At the r2SCAN level, Sc2Pd4GaSi (Amm2, #38) shows a ratio of absorption cross-section to particle volume for a small sphere suspended in water at wavelengths of 400 to 700 nm of 17 μm²/μm³ and a ratio of absorption cross-section to particle volume for a small sphere suspended in water at wavelengths of 700 to 1350 nm of 5.2 μm²/μm³.

According to r2SCAN, ordered Mg0.5Zn0.5Ni2 (F-43m, #216) has a magnetic moment of 0.0 μ_B/atom.